{"formula": "antipolar Pbca Hf0.5Zr0.5O2 (211) slab in vacuum (5 cation layers)", "case": "bare slab biaxially strained by +3%, Hf and Zr on alternating cation planes, indices based on a 10.0 × 5.2 × 5.1 Å unit cell", "xc": "r2SCAN+rVV10", "remark": "not checked against measurements; it may have no barrier to the lower form; only metastable", "surface energy γ (mean of both faces, relative to the equally strained crystal) [J m⁻²]": 1.62, "formation energy from unstrained monoclinic (P21/c) bulk [meV per cation]": 577.4, "ΔE above the lowest-energy configuration found for the same film [meV per cation]": 34, "magnitude of the vacuum-level offset between the two faces [eV]": 0.08}